DFT results

crystal & space group & theory & remark & mass density [g/cc] & mean nearest-neighbour (NN) spacing [Å] & unit-cell parameter a [Å] & b [Å] & c-axis lattice parameter [Å] & β (conventional cell) [deg] \\
\hline
FeV2NbO8 & C2/m & GGA-PBE & not the ground state & 4.941 & 1.935 & 9.378 & 5.776 & 4.698 & 90.61 \\